First-principles data

| formula | space group | case | functional | remark | result |
|---|---|---|---|---|---|
| ordered Ga0.75Al0.25P | P-43m | Sb dopant on a Ga site, chemically ordered alloy | r2SCAN | - | Bader charge of the Sb atom (defect charge +2) 0.88 e; Bader charge of the Sb atom (defect charge +1) 0.81 e; Bader charge of the Sb atom (defect charge 0) 0.75 e |
| ordered Mg0.125Zn0.875Se | F-43m | Sb dopant on a Mg site, chemically ordered alloy | r2SCAN | - | Bader charge of the Sb atom (defect charge +2) 1.08 e; Bader charge of the Sb atom (defect charge +1) 1.01 e; Bader charge of the Sb atom (defect charge 0) 0.68 e |
| rhombohedral TiBaO3 | - | Sb dopant on a Ti site | r2SCAN | this charge state isn't settled | Bader charge of the Sb atom (defect charge +1) 3.05 e; Bader charge of the Sb atom (defect charge -1) 2.08 e |